Compound & Case & Method & Remark & Result \\
\hline
a-InGaZnO (In:Ga:Zn = 2:2:1) & O atom (bonded to 1 In and 2 Ga at 1.88 to 2.14 Å), defect-free quenched configuration #6 & r²SCAN & such values missed their lab check; a learned potential made the glass & ¹⁷O NMR quadrupolar coupling parameter C_Q 6.23 MHz; electric field gradient asymmetry parameter 0.29 \\
tetragonal SrTiO3 & hydrogen–vacancy defect pair (H_i–V_Sr), charge -1, atom: Sr with 12 O at 2.67 to 2.86 Å, 3.9 Å from the defect & HSE06 ΔSCF on r2SCAN geometries & such values missed their lab check, which had only other elements & change in strontium 3d binding energy from its perfect-crystal value 0.09 eV \\